Crystal, Space group, System, Method, Remark, Surface energy γ [J/m2]
NiCoAs2, P-3m1, "(10-10) slab, thickness t = 9.4 Å", GGA-PBEsol, doubtful: it includes the strain energy of another functional's geometry, 1.11
TaNbAsP, Imm2, "(100) surface, 11.8 Å film", GGA-PBE, doubtful: it includes the strain energy of another functional's geometry, 2.36
β-Sn3N4, P63/m, "(0001) surface, 6.9 Å film", GGA-PBE, -, 1.47
gamma-CuTi-type AgTi, -, "(100) slab, thickness t = 4.3 Å", r²SCAN, doubtful: it includes the strain energy of another functional's geometry, 1.84
Ga5NP3As, Imm2, "(100) slab, thickness t = 7.5 Å", r²SCAN, -, 0.79
β-AlGaO3, -, "(100) slab, thickness t = 11.9 Å", PET-OMat-S (machine-learned potential), -, 0.41
Sb4SeTe5, C2/m, "(010) surface, 6.3 Å film", r²SCAN, doubtful: it includes the strain energy of another functional's geometry, 0.44
RuNiAl3, I4mm, "(100) surface, 7.6 Å film", r²SCAN, -, 2.48